Simulation summary

Formula & Space group & Functional & Remark & me* [mₑ] \\
\hline
BaAl2S4 & I422, No. 97 & r2SCAN & - & 0.64 \\
Li5InO4 & P2/m, No. 10 & MS-PBEl & - & 0.51 \\
CaBeSi2As4 & I-4, No. 82 & TASK & doubtful & 0.63 \\
AlNbO4 & Cmmm, No. 65 & SCAN+rVV10 & - & 0.91 \\